Computed values

| Compound | Symmetry | System | Method | Remark | Semilocal electron affinity χ = E$_{vac}$ − E$_{C}$ [eV] | Semilocal ionisation potential IP = E$_{vac}$ − E$_{V}$ [eV] |
|---|---|---|---|---|---|---|
| BaMnTeO$_{6}$ | P312 | (0001)-oriented surface | r2SCAN+U+rVV10 | about 2.7 eV more on a face of like energy | 1.18 | 4.18 |
| HgBeS$_{2}$ | I$\bar{4}$2d | (1 1 0)-oriented surface | r2SCAN+rVV10 | - | 4.11 | 6.11 |
| orthorhombic Bi$_{2}$SiO$_{5}$ | Cmc2$_{1}$ | (3 1 0)-oriented surface | DFT-r2SCAN | about 1.4 eV less on a face of like energy | 3.47 | 6.77 |
| hexagonal elpasolite Cs$_{2}$NaCrF$_{6}$ | - | (01$\bar{1}$2)-oriented surface | r2SCAN+rVV10 | - | 0.78 | 4.41 |
| DyAsTe | Pnma | (1 0 1)-oriented surface | r2SCAN+rVV10 | 4f levels left out | 3.86 | 4.24 |
| shortite Na$_{2}$Ca$_{2}$(CO$_{3}$)$_{3}$ | - | (0 1 0)-oriented surface | r2SCAN+rVV10 | a learned potential puts a cut that couldn't be used 0.09 J/m² lower | 0.23 | 5.55 |
| Ra$_{3}$Er$_{2}$O$_{5}$Cl$_{2}$ | I4/mmm | (0 0 1)-oriented surface | DFT-r2SCAN | 4f levels left out | 1.09 | 5.54 |
| Ca$_{2}$HfO$_{4}$ | Pbam | (1 1 1)-oriented surface | DFT-r2SCAN | - | 0.87 | 5.25 |
| Cd$_{5}$OS$_{4}$ | I$\bar{4}$m2 | (1 0 0)-oriented surface | r2SCAN+rVV10 | - | 5.12 | 6.27 |
| BaNb$_{2}$O$_{6}$ | Fm$\bar{3}$m | (1 0 0)-oriented surface | DFT-r2SCAN | the crystal distorts in a learned potential | 3.44 | 5.31 |
| Ga$_{4}$Se$_{3}$S | P6$_{3}$mc | (0001)-oriented surface | r2SCAN+rVV10 | from the mean of two unlike faces | 3.96 | 5.31 |
| Cu$_{3}$VO$_{6}$ | Cmc2$_{1}$ | (1 3 0)-oriented surface | DFT-r2SCAN | - | 6.50 | 7.24 |
| LiTaF$_{6}$ | R$\bar{3}$ | (01$\bar{1}$2)-oriented surface | r2SCAN+rVV10 | - | 3.85 | 10.96 |
| luzonite-type InGa$_{3}$N$_{4}$ | - | (1 1 0)-oriented surface | DFT-r2SCAN | from the mean of two faces 0.6 eV apart | 4.41 | 5.79 |
| Pb$_{2}$Y$_{2}$O$_{7}$ | Fd$\bar{3}$m | (2 1 1)-oriented surface | r2SCAN+rVV10 | a learned potential puts a cut that couldn't be used 0.29 J/m² lower | 4.28 | 5.80 |
| AgAlTeS | Cc | (1 1 0)-oriented surface | r2SCAN+rVV10 | - | 3.73 | 5.67 |
| Cu$_{2}$InAlS$_{4}$ | I$\bar{4}$ | (1 0 1)-oriented surface | r2SCAN+rVV10 | - | 4.15 | 5.48 |
| Sr$_{2}$Pr$_{2}$NiCrO$_{8}$ | Amm2 | (0 0 1)-oriented surface | r2SCAN+rVV10 | the crystal distorts in a learned potential; 4f levels left out | 3.06 | 3.36 |
| Cd2SiO4 | Fddd | (111) surface | DFT-r2SCAN | - | 3.44 | 5.62 |
| HgMnCl$_{4}$ | R$\bar{3}$m | (0001)-oriented surface | r2SCAN+rVV10 | - | 4.82 | 6.97 |
| Ta$_{9}$O$_{21}$(PO$_{4}$) | I$\bar{4}$ | (1 2 0)-oriented surface | r2SCAN+rVV10 | about 2.4 eV less on a face of like energy; a learned potential puts a cut that couldn't be used 0.17 J/m² lower | 4.95 | 8.27 |
| X2-Sc$_{2}$SiO$_{5}$ | - | (1 0 $\bar{1}$)-oriented surface | r2SCAN+rVV10 | - | 2.99 | 8.06 |
| RaSr$_{3}$Ti$_{4}$O$_{12}$ | I4mm | (1 0 0)-oriented surface | r2SCAN+rVV10 | from the mean of two faces 3.1 eV apart | 2.80 | 5.06 |
| CuNbO3 | C2/m | (110) surface | DFT-r2SCAN | about 0.7 eV less on a face of like energy | 5.06 | 6.30 |